First-principles data

1. Mg2Pd3Ag (space group P4/mmm): r2SCAN abs. cross section per particle volume (small sphere in water, 400–700 nm) 26 μm²/μm³, abs. cross section per particle volume (small sphere in water, 700–1350 nm) 4.7 μm²/μm³
2. Mg3RuPd2Ga3 (space group P-62m): r2SCAN abs. cross section per particle volume (small sphere in water, 400–700 nm) 19 μm²/μm³, abs. cross section per particle volume (small sphere in water, 700–1350 nm) 4.5 μm²/μm³
3. Ta5Mn (space group C2/m): r2SCAN abs. cross section per particle volume (small sphere in water, 400–700 nm) 12 μm²/μm³, abs. cross section per particle volume (small sphere in water, 700–1350 nm) 4.8 μm²/μm³
4. Ta$_{5}$B$_{2}$P (space group I4/mcm, tetragonal): r2SCAN abs. cross section per particle volume (small sphere in water, 400–700 nm) 13 μm²/μm³, abs. cross section per particle volume (small sphere in water, 700–1350 nm) 4.6 μm²/μm³
5. Ca$_{6}$Rh$_{2}$Pt (space group Immm, orthorhombic): r2SCAN abs. cross section per particle volume (small sphere in water, 400–700 nm) 25 μm²/μm³, abs. cross section per particle volume (small sphere in water, 700–1350 nm) 7.3 μm²/μm³
6. AgGa (space group Pnma, orthorhombic): r2SCAN abs. cross section per particle volume (small sphere in water, 400–700 nm) 8.2 μm²/μm³, abs. cross section per particle volume (small sphere in water, 700–1350 nm) 2.6 μm²/μm³
7. YAu$_{2}$GaAl (space group P4/nmm, tetragonal): r2SCAN abs. cross section per particle volume (small sphere in water, 400–700 nm) 21 μm²/μm³, abs. cross section per particle volume (small sphere in water, 700–1350 nm) 5.4 μm²/μm³
8. Ti4Ta2Mo (space group P-1): r2SCAN abs. cross section per particle volume (small sphere in water, 400–700 nm) 14 μm²/μm³, abs. cross section per particle volume (small sphere in water, 700–1350 nm) 4.3 μm²/μm³
9. ScMnRh2 (space group P4/mmm): r2SCAN abs. cross section per particle volume (small sphere in water, 400–700 nm) 16 μm²/μm³, abs. cross section per particle volume (small sphere in water, 700–1350 nm) 5.6 μm²/μm³
10. Sc3AuAl3Ge2 (space group P-62m): r2SCAN abs. cross section per particle volume (small sphere in water, 400–700 nm) 12 μm²/μm³, abs. cross section per particle volume (small sphere in water, 700–1350 nm) 5.0 μm²/μm³
11. K2PtNpO6 (space group I4/mmm): r2SCAN abs. cross section per particle volume (small sphere in water, 400–700 nm) 19 μm²/μm³, abs. cross section per particle volume (small sphere in water, 700–1350 nm) 9.7 μm²/μm³
12. La$_{3}$CBi (space group Pm$\bar{3}$m, cubic): r²SCAN+rVV10 abs. cross section per particle volume (small sphere in water, 400–700 nm) 13 μm²/μm³, abs. cross section per particle volume (small sphere in water, 700–1350 nm) 12 μm²/μm³
13. BaPt$_{6}$Si$_{4}$ (space group P1, triclinic): r2SCAN abs. cross section per particle volume (small sphere in water, 400–700 nm) 17 μm²/μm³, abs. cross section per particle volume (small sphere in water, 700–1350 nm) 5.4 μm²/μm³
14. La2RhAl7 (space group P-4m2): r2SCAN abs. cross section per particle volume (small sphere in water, 400–700 nm) 15 μm²/μm³, abs. cross section per particle volume (small sphere in water, 700–1350 nm) 3.5 μm²/μm³
15. Y$_{2}$CoNiAl$_{4}$ (space group Amm2, orthorhombic): r2SCAN abs. cross section per particle volume (small sphere in water, 400–700 nm) 17 μm²/μm³, abs. cross section per particle volume (small sphere in water, 700–1350 nm) 5.7 μm²/μm³
16. CaPtGaAl$_{2}$ (space group I4mm, tetragonal): r2SCAN abs. cross section per particle volume (small sphere in water, 400–700 nm) 19 μm²/μm³, abs. cross section per particle volume (small sphere in water, 700–1350 nm) 5.2 μm²/μm³